Computed values

With PBE, we obtain for B1 hafnium(III) nitride(110) (8.0 Å film) a mean distance to the nearest neighbour of 2.180 Å, a distance between the film's outermost nuclei of 6.248 Å and a shortest distance between two atoms of 2.136 Å.
With PBEsol, we obtain for the (010) surface of GeSiO4 (Pc) (14.1 Å film) a mean distance to the nearest neighbour of 1.647 Å, a distance between the film's outermost nuclei of 13.36 Å and a shortest distance between two atoms of 1.620 Å.
Calculations on a sheet of SnGeSSe3 (Cm) (1 layer) with PBE+D3(BJ) yield a mean distance to the nearest neighbour of 2.544 Å, a height between the outermost atoms of 3.118 Å, a lattice constant a of 3.675 Å and a lattice constant b of 6.362 Å.
With PBE, we obtain for a (100)-cut slab of MoPt (about 11 Å thick ({0001} on the underlying hexagonal axes), with Ti for the outermost Mo) a mean distance to the nearest neighbour of 2.713 Å, a height between the outermost atoms of 8.978 Å and a distance from a replaced site to the nearest atom of the rest of the film of 2.706 Å.
With PBE, we obtain for trigonal TaNbAsP(11-20) (P3m1, trigonal) (6.7 Å film) a mean distance to the nearest neighbour of 2.506 Å, a distance between the film's outermost nuclei of 5.655 Å and a shortest distance between two atoms of 2.456 Å.
With PBE, we obtain for orthorhombic TiW(010) (Cmmm, orthorhombic) (9.1 Å film) a mean distance to the nearest neighbour of 2.682 Å, a distance between the film's outermost nuclei of 6.851 Å and a shortest distance between two atoms of 2.619 Å.
Calculations on a sheet of vulcanite (CuTe) (Pmmn) (2 layers) with PBE+D3(BJ) yield a mean distance to the nearest neighbour of 2.591 Å, a height between the outermost atoms of 10.71 Å and a mean spacing of the layers of 6.806 Å.
Calculations on rhombohedral InAlPAs(11-20) (R3m, rhombohedral) (10.3 Å film) with PBE yield a mean distance to the nearest neighbour of 2.459 Å, a distance between the film's outermost nuclei of 9.152 Å and a shortest distance between two atoms of 2.363 Å.
With PBEsol, we obtain for trigonal AuNiPdSn(11-20) (P3m1, trigonal) (8.0 Å film) a mean distance to the nearest neighbour of 2.502 Å, a distance between the film's outermost nuclei of 6.387 Å and a shortest distance between two atoms of 2.475 Å.
Calculations on orthorhombic PtNiGe<sub>2</sub>(100) (Pmn2<sub>1</sub>, orthorhombic) (7.3 Å film) with PBE yield a mean distance to the nearest neighbour of 2.412 Å, a distance between the film's outermost nuclei of 5.704 Å and a shortest distance between two atoms of 2.332 Å.
With PBE, we obtain for orthorhombic PbSiGe<sub>2</sub>(100) (Pmn2<sub>1</sub>, orthorhombic) (8.4 Å film) a mean distance to the nearest neighbour of 2.515 Å, a distance between the film's outermost nuclei of 7.380 Å and a shortest distance between two atoms of 2.405 Å.
Calculations on the (001) surface of ε-FeSi (P213) (11.1 Å film) with r2SCAN (remark: doubtful) yield a mean distance to the nearest neighbour of 2.270 Å, a distance between the film's outermost nuclei of 9.584 Å and a shortest distance between two atoms of 2.251 Å.
Calculations on monoclinic Ti<sub>3</sub>Ta<sub>2</sub>NbC<sub>6</sub>(100) (C2/m, monoclinic) (14.0 Å film) with PBE yield a mean distance to the nearest neighbour of 2.153 Å, a distance between the film's outermost nuclei of 12.48 Å and a shortest distance between two atoms of 2.055 Å.
With PBE+D3(BJ), we obtain for a freestanding sheet of rhombohedral BiSbSe<sub>2</sub>Te (R-3m, rhombohedral) (3 layers) a mean distance to the nearest neighbour of 2.904 Å, a height between the outermost atoms of 26.47 Å and a mean spacing of the layers of 9.629 Å.
With PBEsol, we obtain for orthorhombic HfZrSi<sub>2</sub>(010) (Pmc2<sub>1</sub>, orthorhombic) (10.5 Å film) a mean distance to the nearest neighbour of 2.552 Å, a distance between the film's outermost nuclei of 9.434 Å and a shortest distance between two atoms of 2.406 Å.
Calculations on the (11-20) surface of Pb4SnSe4Te (R3m) (6.5 Å film) with PBEsol yield a mean distance to the nearest neighbour of 2.772 Å, a distance between the film's outermost nuclei of 4.445 Å and a shortest distance between two atoms of 2.554 Å.
With PBE+D3(BJ), we obtain for a freestanding sheet of monoclinic WSeS (tungsten sulfide selenide) (C2/m, monoclinic) (3 layers) a mean distance to the nearest neighbour of 2.448 Å, a height between the outermost atoms of 16.06 Å and a mean spacing of the layers of 6.294 Å.
Calculations on monoclinic WMo<sub>5</sub>(100) (P2/m, monoclinic) (10.9 Å film) with PBEsol yield a mean distance to the nearest neighbour of 2.578 Å, a distance between the film's outermost nuclei of 9.453 Å and a shortest distance between two atoms of 2.448 Å.
Calculations on the (001) surface of karrooite (MgTi2O5) (Cmcm) (5.1 Å film) with PBE yield a mean distance to the nearest neighbour of 1.825 Å, a distance between the film's outermost nuclei of 4.138 Å and a shortest distance between two atoms of 1.689 Å.
With PBEsol, we obtain for orthorhombic Cu<sub>2</sub>Al<sub>3</sub>(001) (Immm, orthorhombic) (6.9 Å film) a mean distance to the nearest neighbour of 2.635 Å, a distance between the film's outermost nuclei of 5.459 Å and a shortest distance between two atoms of 2.626 Å.
With PBE, we obtain for orthorhombic InGaAlAs<sub>3</sub>(010) (Imm2, orthorhombic) (8.3 Å film) a mean distance to the nearest neighbour of 2.503 Å, a distance between the film's outermost nuclei of 6.861 Å and a shortest distance between two atoms of 2.443 Å.
Calculations on a freestanding sheet of PdTa<sub>2</sub>S<sub>3</sub>Te<sub>2</sub>Se with PBE yield a mean distance to the nearest neighbour of 2.507 Å, a height between the outermost atoms of 4.163 Å, a lattice constant a of 3.346 Å, a lattice constant b of 18.95 Å, a mean distance from Se to its 3 nearest neighbours of 2.570 Å and a mean distance from Te to its 3 nearest neighbours of 2.858 Å.
Calculations on orthorhombic W<sub>2</sub>Mo(010) (Cmmm, orthorhombic) (9.5 Å film) with PBE yield a mean distance to the nearest neighbour of 2.672 Å, a distance between the film's outermost nuclei of 7.680 Å and a shortest distance between two atoms of 2.643 Å.
Calculations on hexagonal TiGe(0001) (P6<sub>3</sub>/mmc, hexagonal) (10.1 Å film) with PBE yield a mean distance to the nearest neighbour of 2.524 Å, a distance between the film's outermost nuclei of 7.830 Å and a shortest distance between two atoms of 2.488 Å.